At the rVV10 level, Na6AsPS8 in Pm (remark: doubtful: it includes the strain energy of another functional's geometry) shows an E_mix (ref. Na₃AsS₄ and Na₃PS₄, both Pmn21) of 0.291 meV per atom.